Calculated properties

PBE+D3(BJ) predicts that a neutral Sn self-interstitial in monoclinic Se8Sn3Ta in P2/m, no. 10 (24-atom cell) has a density of states within about 0.4 eV of the Fermi energy of 0.310 states/eV per atom. r²SCAN+rVV10 gives a neutral Co-on-Ni antisite (next to 4 Mn and 8 Ni) in tetragonal CoFeMnNi5 in P4/mmm, no. 123 (32-atom cell) a density of states within about 0.4 eV of the Fermi energy of 0.589 states/eV per atom, a near-EF spin polarization of -45.37 %, a net magnetic moment of the simulation cell (spin only) of 47.44 μ_B and a highest spin moment of any atom of 3.435 μ_B. DFT (r2SCAN) predicts that Ni3Sn-type Ni3Zr has a density of states within about 0.4 eV of the Fermi energy of 0.336 states/eV per atom. DFT (PBE) gives Mo substituting for W in tetragonal WSi2 in I4/mmm (1 in 9) a density of states within about 0.4 eV of the Fermi energy of 0.137 states/eV per atom. DFT (LDA) gives Ba substituting for Sr in SrZrB4C4 in P4/m (1 in 4) a density of states within about 0.4 eV of the Fermi energy of 0.119 states/eV per atom. PBE+rVV10L gives a neutral Pb-site vacancy in tetragonal Ge3Pb in P-4m2, no. 115 (32-atom cell) a density of states within about 0.4 eV of the Fermi energy of 0.314 states/eV per atom. GFN1-xTB (tight binding) gives V substituting for Mo in NbMoS2Se2 in P-6m2 (1 in 4) (remark: doubtful: it relaxed to a cell whose proportions differ from the given one's by over 8%) a density of states within about 0.4 eV of the Fermi energy of 0.817 states/eV per atom. PBE+D3(BJ) gives a neutral Se vacancy (next to 3 W) in TaW2SnSe3S5 in P3m1 (48-atom cell) a density of states within about 0.4 eV of the Fermi energy of 0.330 states/eV per atom. vdW-DF-cx predicts that O at the N position (site 2 of 3) in monoclinic HfN3TiZr in C2, no. 5 (1 in 15) has a density of states within about 0.4 eV of the Fermi energy of 0.376 states/eV per atom. DFT (PBE) predicts that trigonal NbS4Se4W3 in P3m1, no. 156 has a density of states within about 0.4 eV of the Fermi energy of 0.207 states/eV per atom. DFT (PBEsol) predicts that Nb substituting for Mo (site 2 of 2) in W4Mo3N7 in P-6m2 (16.7% Nb) has a density of states within about 0.4 eV of the Fermi energy of 0.502 states/eV per atom. DFT (PBEsol) gives a neutral P-site vacancy in rhombohedral AlGaNP in R3m, no. 160 (52-atom cell) a density of states within about 0.4 eV of the Fermi energy of 0.122 states/eV per atom. PBE+rVV10L+U gives a nanosheet of BrOV (remark: doubtful: the run may have ended in a false, metastable or unconverged electronic or spin state) a density of states within about 0.4 eV of the Fermi energy of 0.631 states/eV per atom and a near-EF spin polarization of 100 %. DFT (r2SCAN) gives TiMoSi in Ima2 a density of states within about 0.4 eV of the Fermi energy of 0.699 states/eV per atom. WC predicts that C at the N position in hexagonal HfN2Zr in P-6m2, no. 187 (5.56% C) has a density of states within about 0.4 eV of the Fermi energy of 0.258 states/eV per atom. DFT (r2SCAN) gives L10 AuPd (remark: doubtful) a density of states within about 0.4 eV of the Fermi energy of 0.634 states/eV per atom.